formula; system; functional; remark; difference between the polarities in the two interfaces' mean electron barrier (polarized up minus down) [eV]
orthorhombic (Pca2_1) Hf₀.₅Zr₀.₅O₂(001) ferroelectric capacitor with Ti-terminated TiN(111) electrodes at zero bias; 8 cation planes thick, ordered alloy, rock-salt TiN strained to fit the film, abrupt single-domain model, polarization counted from cubic fluorite, with 1/2 F added for each outermost cation at its top interface; RPBE on r2SCAN+rVV10 geometries; "not checked against measurements; sensitive to spin"; 0.30
shorted metal-ferroelectric-metal structure of Pca2_1 Hf₀.₅Zr₀.₅O₂(001) with W(110) as top and bottom electrodes; 8 cation planes thick, ordered alloy, bcc W strained to fit the film, abrupt single-domain model, polarization relative to cubic fluorite, Ti replacing the metal in the top electrode's first plane; TASK on r2SCAN+rVV10 geometries; "not checked against measurements; a band edge is near the Fermi level in r2SCAN+rVV10, so carriers may spill into the film; electrons in the film probably pin an interface's barrier"; -0.95